Simulation summary

In5AlAsNSb4 (Pm) by PBE+D3 → formation energy from the elements 0.0 eV atom⁻¹
rhombohedral Ga2NP (R3m, no. 160), S at the N position, 1 in 7 by DFT-PBEsol → DOS near EF (about ±0.4 eV) 0.102 states/eV per atom
orthorhombic MnCoB2 (Pmn21, no. 31) by SevenNet-0 (machine-learned potential) → formation energy from the elements -0.4 eV atom⁻¹
Al2CO (P-6m2), (11-20) surface, 8.6 Å film by HSE06@PBE → calculated energy band gap 3.4 eV
tetragonal Sr2ZrTiO6 (I4/m, no. 87) by SevenNet-0 (machine-learned potential) → mixing energy relative to SrTiO3 and SrZrO3 in the I4/mcm structure 8.324 meV per atom
L10 NiZn (P4/mmm), (110) surface, 5.8 Å film by DFT (LDA) (remark: doubtful) → DOS near EF (about ±0.2 eV) 0.390 states/eV per atom
Na4HgP2 (R-3m), neutral Na vacancy (10-fold site), 28-atom cell by DFT (r2SCAN) (remark: doubtful) → M_tot per cell 0.994 μB
Cd3Se2Te (Cmc21) by bond-order (force field) → average volume per atom 30 Å³ per atom